V_Ni^{0} (next to 4 Fe, 4 Ni and 4 Pt) in Fe2Pt2PdNi3 (space group P4mm, tetragonal) (32-atom cell, μ_i = μ_i(pure element)) was studied in r2SCAN (remark: doubtful: it includes the strain energy of another functional's geometry), where its defect formation energy equals 1.56 eV.